Calculated properties

Within HISS, defect complex of C_O and H near the interface of amorphous SiO2 on amorphous InGaZnO4 (2.5 Å into the a-InGaZnO4 from interface 2) (remark: one site in one model; shallow levels aren't counted; the passivant doesn't stay bonded at the defect; includes a wider rearrangement of the stack) is found to have a stable charge state at the VBM of amorphous InGaZnO4 of 7 e and an equilibrium defect charge in the n-type limit, EF = EC of amorphous InGaZnO4 of -1 e. Within HSE06 on r2SCAN+rVV10 geometries, the polar Pca2₁ phase of HfO2 with 6.25 cat.% In and compensating vacancies on 1.56% of O sites ((111) layer, 0% biaxial strain, one quasi-random Hf30In2O63 structure, lowest polarization-inversion path found with no constraint on the path, 32 formula units) (remark: not checked against measurements) is found to have a ΔEsw (switching barrier) of 53.9 meV per formula unit. Within rev-vdW-DF2, subsurface interstitial N under the Al-terminated NiAl(100) surface (the most weakly bound atom of an adsorbed layer of 10.6 N atoms/nm² (7 per cell), with the others left on the surface, most stable site up to 2.15 Å deep) (remark: metastable, as a structure with another adatom moved lies lower) is found to have a maximum host-atom displacement induced by all N atoms in the cell of 0.65 Å and a total strain energy of the substrate in the simulation cell, arising from all its N atoms of 1.82 eV. Ru diffusion along the Σ7 (321)[-111] symmetric tilt grain boundary in fcc Rh was studied in RPBE (remark: the same calculation in r2SCAN missed its lab check; may depend on the cell's width; not relaxed in its magnetic state), where its minimum activation energy over directions, referenced to bulk diffusion equals -1.89 eV and its Qgb,min − Q_bulk + E_seg equals -1.93 eV. Within RPBE//rev-vdW-DF2, the reaction IrF6* + Zn* → IrF5* + ZnF* on Ir(111) precovered with 15.5 Zn per nm² (1.03 nm² cell) (remark: the path may rise further; a lower minimum lies just before the saddle; only an estimate, as no saddle converged; further bonds break past the saddle; the top lies below the separated reactants or products) is found to have an energy barrier measured from the isolated adsorbed reactants of -0.18 eV. the gas-phase oxidative addition RhCp + PH3 → RhH(PH2)Cp was studied in PW6B95-D3(BJ)//ωB97X-D3(BJ) (remark: the same calculation in ωB97M-V missed its lab check on transition metals' reaction enthalpies), where its heat of reaction ΔH at 298 K equals -173.4 kJ/mol. carbon grain-boundary diffusion along the CSL Σ5 (210)[001] symmetric tilt boundary in face-centred cubic gold was studied in r²SCAN (remark: this method missed its lab check), where its activation energy Q for diffusion parallel to [001], incl. any defect formation equals 0.37 eV, its activation energy Q for diffusion parallel to [1-20], incl. any defect formation equals 0.42 eV, its minimum activation energy over directions, referenced to bulk diffusion equals -0.16 eV and its Qgb,min − Q_bulk + E_seg equals -0.84 eV. Within CCSD(T)//ωB97X-D3(BJ), the gas-phase formation of InHF2 and SiHCl2F from InF3 and SiH2Cl2 via ligand exchange (remark: not checked against measurements) is found to have a heat of reaction ΔH at 298 K of -127.0 kJ/mol. Within a mean-field microkinetic model on RPBE//rev-vdW-DF2 (worse than guessing on published processes), ZrSi2 by thermal ALD from ZrCl4 (first pulse) and Si2H6 (second pulse) on the Si-terminated ZrSi2(021) surface (axes c < a < b) (doses: 10 Pa for 2 s then 100 Pa for 10 s, with 5 s purges) (remark: this model missed its lab check; some by-products' volatility is assumed; no growth of ZrSi2; that may be false, as this functional puts deposition too far uphill) is found to have a net number of Si atoms deposited per unit area per cycle at 100 °C of 0.00 atoms/nm², a net number of Zr atoms deposited per unit area per cycle at 100 °C of 0.00 atoms/nm², a net number of Si atoms deposited per unit area per cycle at 200 °C of 0.00 atoms/nm², a net number of Zr atoms deposited per unit area per cycle at 200 °C of 0.00 atoms/nm², a net number of Si atoms deposited per unit area per cycle at 300 °C of 0.00 atoms/nm² and a net number of Zr atoms deposited per unit area per cycle at 300 °C of 0.00 atoms/nm². Within rev-vdW-DF2, the reaction Cu(hfac)(vtms)* → Cu(hfac)* + vtms* on Al-terminated θ-CuAl2(001) precovered with 21.9 Cu per nm² (1.83 nm² cell, hfac: hexafluoroacetylacetonate, vtms: vinyltrimethylsilane, SiC5H12) (remark: the surface itself rearranges; counts from the reactant's rearranged layer; the layer is metastable) is found to have a Cu-C separation at the saddle point for the dissociating bond of 2.54 Å, a magnitude of the imaginary frequency at the transition state in the rigid-slab approximation of 51 cm^-1, a net Bader charge on the adsorbate in the activated complex of -0.84 e and a ZPVE correction to the forward barrier height of -0.03 eV. An O atom (bonded to 3 In and 1 Ga at 2.08 to 2.17 Å) in amorphous In-Ga-O with In:Ga = 2:1 (defect-free, melt-quenched sample 6) was studied in r²SCAN (remark: such values missed their lab check; a learned potential made the glass), where its C_Q (e²qQ/h) of ¹⁷O equals 0.66 MHz and its electric-field-gradient (EFG) asymmetry η equals 0.74. diamond (Fd-3m) with Bi on 0.781% of the C sites (1.4×10²¹ cm⁻³) (periodic array of neutral dopants, at the undoped r2SCAN lattice, site symmetry -43m) was studied in r²SCAN (remark: not checked against measurements), where its mean NN distance dNN of Bi equals 1.933 Å, its shift of Bi away from its nominal lattice site equals 0.00 Å and its average bond length of the replaced host atom before doping equals 1.541 Å. Within ωB97M-V/SMD//B3LYP-D4, the INT3 species formed when aqueous HF2⁻ cleaves the Si-Ge bond of the SiGe cluster model SiF3-Ge(SiH3)3 (3 further explicit waters, etchant at 1 mol/L, associative path; at this point: with the bond broken and a new group on the center) is found to have a central Si atomic charge (IAO) of 2.10 e and a q_IAO(leaving Ge) of -0.58 e. Within rev-vdW-DF2, an ordered monolayer of the carboxylic acid C7HF5O2 (R-COOH → RCOO* + ½ H2, R = pentafluorophenyl) on (100) face of bare copper (2.63 molecules/nm², 1 per cell) (remark: not checked against measurements) is found to have a ΔE_rxn per molecule (vs uncoated surface + gas, negative if favourable) of -1.34 eV, a monolayer formation energy per unit area from the uncoated surface and the gas (negative if favourable) of -3.5 eV/nm² and a work function of the unfunctionalized surface of 4.81 eV. The band of the bend of CH bonded to two C and Ru (mixed with the C-C stretch of CH bonded to two C and Ru; the highest in wavenumber of 4 such; one mode per cell) at the reacting site after the step O-H* + Ru(EtCp)(dmpd) → O-Ru(EtCp)* + Hdmpd (dmpd = 2,4-dimethylpentadienyl) on hydroxylated monoclinic HfO2(-111), with 2.3 terminal OH and 2.3 bridging OH per nm² (1.3 nm² cell) was studied in rev-vdW-DF2 (remark: such values missed their lab check in r2SCAN+rVV10; the product may have lower forms), where its harmonic normal-mode frequency equals 1439 cm^-1. The reaction Sn* + 4 F* + N2H4(g) → Sn vacancy + SnF4(N2H4)(g) at a top Sn atom (originally bonded to 5 O and 1 F) on fluorinated rutile SnO2 (110) facet with 9.3 × 10¹⁴ F atoms/cm² (1.29 nm² surface cell) was studied in RPBE//r2SCAN+rVV10 (remark: not checked against measurements; sensitive to the slab's thickness), where its overall reaction energy per atom removed equals 1.73 eV. Within rev-vdW-DF2, the band of the Si-Cl stretch of Cl bonded to Si (2 modes per cell) at the reacting site after the step HfCl3* → HfCl2* + Cl* (earlier: HfCl4 dissociates at its bond to Cl) on clean (100) face of silicon with p(2×2)-ordered buckled dimers (cell area 1.2 nm²) (remark: not checked against measurements; the product may have lower forms) is found to have a per-cell infrared absorption intensity for light polarized normal to the surface of 28 km/mol. aqueous-phase scission of the silicon–oxygen bond in SiF3-OSi(OH)3 (a molecular model for SiO2) by H3PO4 (explicit solvation by 6 further H2O, 1 mol dm⁻³ etchant, by an associative mechanism) was studied in r2SCAN-D4/SMD//B3LYP-D4 (remark: this method missed its lab check), where its ΔG(separated reactants → reactant complex) at 25 °C equals 13.3 kJ/mol, its Gibbs free energy of the first intermediate (adduct) relative to the separated reactants at 25 °C equals 3.5 kJ/mol, its G_rel(TS2) at 25 °C (Si–O bond making, isolated reactants = 0) equals 22.0 kJ/mol, its relative Gibbs energy of the adduct INT2 (25 °C, separated reactants as zero) equals 2.3 kJ/mol, its Gibbs energy ΔG of transition state 3 (hydrogen transfer step) with respect to infinitely separated reactants at 25 °C equals 17.0 kJ/mol and its G_rel of the 3rd intermediate (adduct, T = 25 °C, zero at isolated reactants) equals 12.4 kJ/mol. An H atom (of a hydroxyl; nearest O at 0.977 and 1.99 Å; its O has Ga at 1.85 Å (which has 4 O), In at 2.27 Å (6 O), In at 2.40 Å (6 O)) at interstitial H (charge -1; as a hydroxyl; nearest metals Ga at 2.3 Å, In at 2.6 Å, In at 2.8 Å, Ga at 3.0 Å and In at 3.3 Å) in amorphous In-Ga-O with In:Ga = 3:1 was studied in r²SCAN (remark: such values missed their lab check, which had only other elements; a learned potential made the glass; the structure isn't a minimum in HSE06; it may ionize in a larger cell; metals trap two of the electrons, and in HSE06 such forms are almost never as stable as charge +1; includes a lasting rearrangement of the glass), where its nuclear quadrupole coupling constant C_Q of ²H equals 0.260 MHz and its electric-field-gradient (EFG) asymmetry η equals 0.07. The band of the C-H stretch of CH bonded to two C and O (one mode per cell) at the reacting site after the step AlMe2(OiPr) → AlMe(OiPr)* + Me* on bare Ru(0001) (1.0 nm² cell) was studied in rev-vdW-DF2 (remark: the product may have lower forms), where its mean bond distance of the stretching bonds equals 1.115 Å. A Ga atom (bonded to 4 O; 3.17 Å from the defect) at interstitial H (charge -1; as a hydroxyl; nearest metals Ga at 2.5 Å, Zn at 2.5 Å, Zn at 2.5 Å, Ga at 3.0 Å and Ga at 3.0 Å) in amorphous Ga-Zn-O with Ga:Zn = 2:1 was studied in HSE06 on r2SCAN geometries (remark: such values missed their lab check; a learned potential made the glass; metals trap two of the electrons; includes a lasting rearrangement of the glass), where its ⁷¹Ga quadrupolar coupling constant C_Q equals 34.1 MHz. Within r²SCAN, a substitutional Mg impurity at the Si site paired with a substitutional Ti impurity at the Si site in 4H-carborundum (space group P6_3mc) (ground-state configuration in each charge state) (remark: not checked against measurements) is found to have a ΔV_rel (q = -2, EF = EV) of 13.3 Å^3, a defect relaxation volume in charge state -2 at EF = E_CBM of 12.5 Å^3, a strain derivative of the defect formation energy, dE_f/dε, for biaxial tension in the (001) plane, q = -2, EF at the VBM of -295 meV/%, a strain derivative of the defect formation energy for uniaxial stress along [100] (tensile strain positive), charge state -2, EF at the VBM, minimum over defect orientations of -135 meV/% and a maximum strain derivative of the defect formation energy over orientations, uniaxial tension along [100], charge state -2, Fermi level at the VBM of -86 meV/%. A free-standing 0.83 nm diameter [2-1-10] nanowire of TaSi2 (space group P6222) (18 atoms per repeat, as Ta6Si12) was studied in RPBE on rescaled r2SCAN geometries (remark: not checked against measurements; partly reconstructed from the ideal cut), where its energy per atom relative to the bulk crystal at 0 K equals 0.804 eV/atom and its excess energy per unit nominal surface area at 0 K equals 1.82 J/m2. An O atom (bonded to 3 Zn; 2.63 Å from the defect) at an O vacancy (charge 0; the missing O was bonded to 3 Zn; nearest metals Zn at 1.5 Å, Zn at 1.7 Å, Zn at 1.7 Å, Zn at 2.9 Å and Zn at 3.2 Å) in amorphous In-Zn oxide (In:Zn = 1:2) was studied in LAK on r2SCAN geometries (remark: such values missed their lab check; a learned potential made the glass), where its C_Q (e²qQ/h) of ¹⁷O equals 4.59 MHz. A C atom (bonded to 2 C at 1.64 to 1.65 Å and 1 Si at 1.82 Å; 0.7 Å from the defect's centre; 1.2 Å into the 4H-SiC from the interface) at a Si vacancy (charge -2; 0.7 Å into the 4H-SiC from the interface) in a stack of SiO2 film on (11-20)-oriented 4H-SiC was studied in HSE06 ΔSCF (remark: atoms' shifts narrowly missed their lab check; one small model of the interface; atoms move off their sites; not converged with the cell's size), where its defect-induced shift in the C 1s binding energy of the same atom equals -1.10 eV. An O atom (bonded to 1 In and 3 Zn at 1.92 to 2.18 Å) in a-In–Ga–Zn–O with cation ratio In:Ga:Zn = 5:1:6 (defect-free, melt-quenched sample 6) was studied in HSE06 on r2SCAN geometries (remark: such values missed their lab check; a learned potential made the glass), where its C_Q (e²qQ/h) of ¹⁷O equals -1.78 MHz. An O atom (bonded to 1 H at 0.97 Å and 2 In at 2.11 to 2.20 Å; bonded to the added H; 3.0 Å into the amorphous In2O3 from the interface) at an In vacancy with added 3 H (charge 0; 3.4 Å into the amorphous In2O3 from the interface) in a stack of all-amorphous HfO2-on-In2O3 stack was studied in r2SCAN ΔSCF on HSE06 geometries (remark: atoms' shifts narrowly missed their lab check; one small model of the interface; includes a wider rearrangement of the stack), where its O 1s core-electron binding energy shift (ΔCEBE), zeroed at the interior average of the amorphous In2O3 film without the defect equals 1.24 eV. The reaction Ca* + 2 F* + 2 SiI4(g) → Ca vacancy + CaI2(g) + 2 SiFI3(g) at a top Ca atom (originally bonded to 7 F) on CaF2(111) slab (1.52 nm² surface cell) was studied in r2SCAN+rVV10 (remark: this method missed its lab check on which materials etch), where its overall reaction energy per atom removed equals 4.81 eV. Within HSE06 on r2SCAN geometries, a Zn atom (bonded to 3 O; to 4 O without the defect; 1.68 Å from the defect) at an O vacancy (charge 0; the missing O was bonded to 2 Ga and 1 Zn; nearest metals Ga at 1.6 Å, Zn at 1.7 Å, Ga at 2.2 Å, Ga at 2.6 Å and In at 3.3 Å) in a-In–Ga–Zn–O with cation ratio In:Ga:Zn = 1:4:1 (remark: such values missed their lab check; a learned potential made the glass; the sign means little, as η is near 1) is found to have a ⁶⁷Zn quadrupole coupling C_Q (eQV_zz/h) of 18.2 MHz. Within RPBE//rev-vdW-DF2, the reaction Ti(C6H6)* → Ti(cyclo[CCHCHCHCHCH])* + H* on Si/Ti-terminated Ti5Si3(0001) (remark: this method puts whole depositions too far uphill; the program warned about an electronic state) is found to have a reaction energy for separately adsorbed reactants and products of -0.41 eV. Within spin-polarized r2SCAN+rVV10 on geometries relaxed without spin, (0001)-oriented wurtzite Al0.67Sc0.33N between short-circuited ruthenium-terminated RuAl(001) electrodes (8 cation planes thick, ordered alloy with zigzag chains of the rarer cation, CsCl-type RuAl strained to fit the film, abrupt single-domain model, polarized from bottom to top, with one N moved from the film's outermost layer into the electrode at the bottom interface, one per 83 Å², neutral cell) (remark: not checked against measurements; the electrode is strained by up to 5.5%) is found to have a reaction energy for nitrogen transfer from the film into the electrode of 2.03 eV. Within r2SCAN+rVV10 on rescaled r2SCAN geometries, Br at a vacancy trap on the Ni sublattice of trigonal Al3Ni2 (space group P-3m1) (Ni vacancy creation plus Br insertion beside 7 Al, chemical potentials set by Br2 gas and pure nickel) (remark: not checked against measurements) is found to have a heat of solution without zero-point correction of 3.83 eV and a heat of solution with the ZPE correction calculated in r2SCAN of 3.85 eV.